Computed values

1. CsIn3Br4 (Cmmm, #65), in the TlIn3Br4 lattice: DD-RSH-CAM computed bandgap energy 2.53 eV
2. ZrTiTa2Mo6 (Amm2): HISS computed bandgap energy 0.00 eV
3. YIn (Pm-3m, #221), in the YAg lattice: BLYP computed bandgap energy 0.00 eV
4. silver(I) tetrafluoroborate (AgBF4) (Cmcm, #63), in the NaBF4 lattice: LDA computed bandgap energy 3.05 eV
5. titanium mononitride (TiN) (P63/mmc, #194), initial space group P63/mmc: r2SCAN computed bandgap energy 0.00 eV [experiment: TiN (rock-salt (B1), Fm-3m): band gap 0 eV (a metal, no gap)]
6. K2CsSbO4 (I-4): DSH computed bandgap energy 6.88 eV
7. Hf4Nb4ZnIn (Cmmm, #65): HSE12+SOC computed bandgap energy 0.00 eV
8. VFe4Pd (F-43m, #216), in the NbFe4Pd lattice: r²SCAN+rVV10 (remark: doubtful) computed bandgap energy 0.00 eV
9. ordered Ga0.2Al0.8Sb (I-4m2, #119): HSEsol computed bandgap energy 1.43 eV [experiment: Ga0.2Al0.8Sb (alloy, F-43m): band gap 1.49 eV (300 K, cast ingot, p-type 8.6e17 to 2.8e18 cm-3, optical)]
10. RbLaO2 (R-3m, #166): HSE06@PBE computed bandgap energy 4.93 eV
11. KNa2As (Fm-3m, #225), in the KNa2Sb lattice: HSE12 computed bandgap energy 0.81 eV
12. BaCu2Si2N (Fmmm): HSE06 computed bandgap energy 0.00 eV
13. YTiIr2 (P4/mmm, #123): HSE06 computed bandgap energy 0.00 eV
14. TiAlMoNi (Cmm2, #35): HISS computed bandgap energy 0.00 eV
15. Sc2SbS (R3m): PBEsol computed bandgap energy 0.00 eV
16. Pb3SiGe8 (P1, #1): HSE06 computed bandgap energy 0.00 eV